| Crystal | System | Method | Remark | Result |
|---|---|---|---|---|
| gaseous OsH2 | name: osmium dihydride | binary-encounter-Bethe (BEB) theory on Hartree-Fock orbitals with an ωB97M-V threshold | not checked against measurements | ionization rate constant K$_{iz}$ for Maxwellian electrons at T$_e$ = 2 eV 4.4e-16 m³/s |
| gaseous MoCl2(OMe) | name: dichloro(methoxo)molybdenum | binary-encounter-Bethe (BEB) theory on G0W0 levels//ωB97X-D3(BJ) | not checked against measurements | ionization rate constant K$_{iz}$ for Maxwellian electrons at T$_e$ = 2 eV 4.8e-16 m³/s; ionization rate constant K$_{iz}$ for Maxwellian electrons at T$_e$ = 3 eV 3.8e-15 m³/s; ionization rate constant K$_{iz}$ for Maxwellian electrons at T$_e$ = 5 eV 2.4e-14 m³/s; ionization rate constant K$_{iz}$ for Maxwellian electrons at T$_e$ = 10 eV 1.2e-13 m³/s |
| gaseous La(SiH3)3 | name: tris(silyl)lanthanum | binary-encounter-Bethe (BEB) theory on G0W0 levels//ωB97X-D3(BJ) | not checked against measurements | ionization rate constant K$_{iz}$ for Maxwellian electrons at T$_e$ = 2 eV 1.7e-15 m³/s; ionization rate constant K$_{iz}$ for Maxwellian electrons at T$_e$ = 3 eV 1e-14 m³/s; ionization rate constant K$_{iz}$ for Maxwellian electrons at T$_e$ = 5 eV 5.1e-14 m³/s; ionization rate constant K$_{iz}$ for Maxwellian electrons at T$_e$ = 10 eV 2.1e-13 m³/s |
| gaseous IO | name: iodine monoxide | binary-encounter-Bethe (BEB) theory on G0W0 levels//ωB97X-D3(BJ) | not checked against measurements | ionization rate constant K$_{iz}$ for Maxwellian electrons at T$_e$ = 2 eV 1.9e-16 m³/s; ionization rate constant K$_{iz}$ for Maxwellian electrons at T$_e$ = 3 eV 1.5e-15 m³/s; ionization rate constant K$_{iz}$ for Maxwellian electrons at T$_e$ = 5 eV 9.7e-15 m³/s; ionization rate constant K$_{iz}$ for Maxwellian electrons at T$_e$ = 10 eV 4.8e-14 m³/s |